## La2NbO4 (R-3m)
DFT (r2SCAN) results
crystallographic density Dx: 6.42 g/cm^3
formation energy with respect to competing phases: 158 meV per atom
crystal binding energy relative to isolated atoms: 6.81 eV/atom
N(EF): 0.07 per eV per atom

## Ba3Y2Ir2O12 (Pn-3m)
DFT (r2SCAN) results
crystallographic density Dx: 6.77 g/cm^3
formation energy with respect to competing phases: 24 meV per atom
crystal binding energy relative to isolated atoms: 5.71 eV/atom

## CoSnF7 (P42/mmc)
r2SCAN+U+rVV10 results
crystallographic density Dx: 3.61 g/cm^3
formation energy with respect to competing phases: 107 meV per atom

## CrPoI (P-3m1)
r2SCAN+rVV10 results
crystallographic density Dx: 7.04 g/cm^3
formation energy with respect to competing phases: -34 meV per atom
crystal binding energy relative to isolated atoms: 2.97 eV/atom

## TiY2N2 (Cmm2, #35)
DFT (r2SCAN) results
crystallographic density Dx: 5.38 g/cm^3
formation energy with respect to competing phases: 34 meV per atom
crystal binding energy relative to isolated atoms: 6.08 eV/atom
N(EF): 0.26 per eV per atom

## IrTaSi (Pnma, #62)
DFT (r2SCAN) results
crystallographic density Dx: 15.14 g/cm^3
formation energy with respect to competing phases: -172 meV per atom
crystal binding energy relative to isolated atoms: 7.46 eV/atom
N(EF): 0.17 per eV per atom

## Co4LaCa3N4 (P-42m, #111)
DFT (r2SCAN) results
crystallographic density Dx: 4.97 g/cm^3
formation energy with respect to competing phases: 49 meV per atom
crystal binding energy relative to isolated atoms: 4.76 eV/atom
N(EF): 0.40 per eV per atom

## Al2Ga3Cu3P2Se6 (I-43m, #217)
r2SCAN+rVV10 results
crystallographic density Dx: 4.87 g/cm^3
formation energy with respect to competing phases: 13 meV per atom
crystal binding energy relative to isolated atoms: 3.89 eV/atom

## CaLi5F7 (Cmcm, #63)
DFT (r2SCAN) results
crystallographic density Dx: 2.84 g/cm^3
formation energy with respect to competing phases: 30 meV per atom
crystal binding energy relative to isolated atoms: 4.63 eV/atom

## NiAuB (Pmmn)
DFT (r2SCAN) results
crystallographic density Dx: 13.25 g/cm^3
formation energy with respect to competing phases: 14 meV per atom
crystal binding energy relative to isolated atoms: 4.91 eV/atom
N(EF): 0.28 per eV per atom

## Au5La3Si2 (Cm, #8)
DFT (r2SCAN) results
crystallographic density Dx: 10.34 g/cm^3
formation energy with respect to competing phases: 45 meV per atom
crystal binding energy relative to isolated atoms: 4.65 eV/atom
N(EF): 0.45 per eV per atom

## SnSiF (C2/m, #12)
r2SCAN+rVV10 results
crystallographic density Dx: 4.35 g/cm^3
formation energy with respect to competing phases: 100 meV per atom
crystal binding energy relative to isolated atoms: 4.37 eV/atom
N(EF): 0.17 per eV per atom

## ZnSi3P2 (C2, #5)
LAK results
crystallographic density Dx: 2.96 g/cm^3
formation energy with respect to competing phases: 20 meV per atom

## Ag2OF (Pbam, #55)
DFT (r2SCAN) results
crystallographic density Dx: 7.46 g/cm^3
formation energy with respect to competing phases: 9 meV per atom
crystal binding energy relative to isolated atoms: 3.01 eV/atom

## AlC3N5 (P212121)
r2SCAN+rVV10 results
crystallographic density Dx: 2.58 g/cm^3
formation energy with respect to competing phases: 81 meV per atom
crystal binding energy relative to isolated atoms: 5.96 eV/atom

## AlCuMn2 (C2/m, #12)
DFT (r2SCAN) results
crystallographic density Dx: 6.13 g/cm^3
formation energy with respect to competing phases: 58 meV per atom
crystal binding energy relative to isolated atoms: 3.65 eV/atom
N(EF): 0.40 per eV per atom

## Sn2Ca (R-3m, #166)
r2SCAN+rVV10 results
crystallographic density Dx: 4.95 g/cm^3
formation energy with respect to competing phases: -35 meV per atom
crystal binding energy relative to isolated atoms: 3.59 eV/atom
N(EF): 0.18 per eV per atom

## Zn3O2Se (P2_1, #4)
r2SCAN+rVV10 results
crystallographic density Dx: 5.55 g/cm^3
formation energy with respect to competing phases: 53 meV per atom
crystal binding energy relative to isolated atoms: 3.58 eV/atom

## W2CuSn (P3m1)
DFT (r2SCAN) results
crystallographic density Dx: 12.77 g/cm^3
formation energy with respect to competing phases: 84 meV per atom
crystal binding energy relative to isolated atoms: 5.69 eV/atom
N(EF): 0.38 per eV per atom

## TaRh3Si (P2/m)
DFT (r2SCAN) results
crystallographic density Dx: 12.20 g/cm^3
formation energy with respect to competing phases: 68 meV per atom
crystal binding energy relative to isolated atoms: 6.49 eV/atom
N(EF): 0.45 per eV per atom

## NiZnCu2O5 (Cm, #8)
r2SCAN+U results
crystallographic density Dx: 6.20 g/cm^3
formation energy with respect to competing phases: 31 meV per atom
N(EF): 0.08 per eV per atom

## Sn2ZnV2 (I4/mmm, #139)
DFT (r2SCAN) results
crystallographic density Dx: 7.57 g/cm^3
formation energy with respect to competing phases: 152 meV per atom
crystal binding energy relative to isolated atoms: 3.43 eV/atom
N(EF): 0.23 per eV per atom

## BeHg3S4 (I-42m, #121)
r2SCAN+rVV10 results
crystallographic density Dx: 6.95 g/cm^3
formation energy with respect to competing phases: 52 meV per atom
crystal binding energy relative to isolated atoms: 2.74 eV/atom

## LaWO5 (P21/c)
r2SCAN+rVV10 results
crystallographic density Dx: 7.40 g/cm^3
formation energy with respect to competing phases: 104 meV per atom
crystal binding energy relative to isolated atoms: 6.60 eV/atom